First-principles data

When the (100) surface of Ca4FeO5 (I4/m) (3.7 Å film) is calculated with HSE06, the EA is 1.25 eV.
We ran r²SCAN on HfRuNiZn (Pmmm, orthorhombic) and found that its lattice parameter along the a axis is 3.364 Å, its unit cell dimension b is 4.091 Å and its lattice constant c is 4.149 Å.
We ran r²SCAN on the neutral point defect V_{Ti} (site 2 of 2) in Ti6C5O (C2/m, monoclinic) (36-atom cell) and found that its mean outward displacement of first-shell atoms from the defect site is 0.081 Å and its maximum atomic displacement in the host lattice is 0.127 Å.
When the neutral point defect V_{C} (next to 3 Cr and 3 Ti) in Ti3CrC4 (R-3m, rhombohedral) (32-atom cell) is calculated with r²SCAN, the DOS near E_F (about ±0.4 eV) is 0.333 states/eV per atom, the spin polarization near the Fermi level is 36.20 %, the cell spin magnetic moment is 6.743 Bohr magnetons and the largest local magnetic moment (spin contribution) is 1.877 Bohr magnetons.
We ran OFR2 on La3Pd2CuAl3 (P-62m) and found that its DOS near E_F (about ±0.2 eV) is 0.574 states/eV per atom.
When the point defect Ag_{Pt} in Pt2Sn3 (P63/mmc, hexagonal) (8.33% Ag) is calculated with r2SCAN-L, the DOS near E_F (about ±0.4 eV) is 0.319 states/eV per atom.
We ran vdW-DF-C09 on CdZn4Se3Te2(010) (Imm2, orthorhombic) (6.3 Å film) and found that its EA is 3.76 eV.
We ran LDA on CoAl2S4 (I41/amd, tetragonal) (remark: not the ground state) and found that its largest local magnetic moment (spin contribution) is 2.105 Bohr magnetons.
When the neutral point defect V_{Hf} in HfTi2C3 (I4/mmm, tetragonal) (30-atom cell) is calculated with GGA-PBEsol, the DOS near E_F (about ±0.4 eV) is 0.260 states/eV per atom.
We ran HSE03 on CoPt5 (Cmmm, orthorhombic) and found that its net magnetization is 0.67 μ_B/atom.
When Ag7In3(100) (C2/m, monoclinic) (14.6 Å film) is calculated with HSE06 (remark: doubtful), the DOS near E_F (about ±0.2 eV) is 0.301 states/eV per atom.
When the (11-20) surface of CuCoS2 (R-3m) (8.3 Å film) is calculated with r2SCAN+rVV10, the IP is 5.54 eV.
When the (11-20) surface of VMoN2 (P-6m2) (8.4 Å film) is calculated with GGA-PBEsol, the vacuum work function is 4.35 eV.
When the neutral point defect V_{Sc} (site 3 of 3) in Sc3PTe (P-1, triclinic) (30-atom cell) is calculated with HISS, the DOS near E_F (about ±0.4 eV) is 0.538 states/eV per atom.
When Br substituting for S (site 3 of 3) in In2Sb2S3Te3 (R3m) (1 in 12) is calculated with r2SCAN+rVV10, the ΔE_sub is 0.03 eV.
When In2AlGa3N2As4 (P1, triclinic) is calculated with GGA-PBEsol, the crystallographic density D_x is 5.572 g cm⁻³, the mean distance to the closest neighbouring atom is 2.163 Å, the lattice parameter along the a axis is 6.566 Å, the unit cell dimension b is 6.566 Å, the lattice constant c is 6.640 Å and the mean shortest distance from Al to any other atom is 1.872 Å.
When CaIn2PbBr6 (R3) is calculated with r²SCAN, the hole conductivity effective mass (directional harmonic mean) is 2.516 m₀, the VRH shear modulus G is 5.13 GPa, the modulus of elasticity (Hill average) is 14.09 GPa, the C11 is 29.20 GPa, the C12 is 20.97 GPa and the C13 is 14.89 GPa.
We ran AM05 on NbMoW12Al2 (C2/m, monoclinic) and found that its DOS near E_F (about ±0.4 eV) is 0.601 states/eV per atom.
We ran PBEsol+SOC on the (100) surface of BaNd2CoO5 (Immm) (3.7 Å film) and found that its net magnetization is 0.91 μ_B/atom.
When AuAg (P-6m2) is calculated with r2SCAN+rVV10, the DOS near E_F (about ±0.2 eV) is 0.275 states/eV per atom and the Fermi-surface average of v_F is 13.57 10⁵ m/s.
We ran r2SCAN+rVV10 on a neutral Tl vacancy (site 1 of 2) in Tl6SI4 (P4/mnc) (44-atom cell) (remark: doubtful) and found that its cell spin magnetic moment is 0.500 Bohr magnetons and its largest local magnetic moment (spin contribution) is 0.146 Bohr magnetons.
When the (110) surface of TaFeRhZn (F-43m) (8.5 Å film) is calculated with r²SCAN, the vacuum work function is 4.71 eV.
We ran r²SCAN on Ru substituting for Sr in cubic perovskite SrFeO3 (Pm-3m) (1 in 8) and found that its lattice parameter along the a axis is 3.852 Å and its lattice volume change on a per-atom basis is 1.902 %.
When the (100) surface of LaYBi (P4/nmm) (6.9 Å film) is calculated with HSE06 (remark: doubtful: it includes the strain energy of another functional's geometry), the E_surf is 0.95 J/m².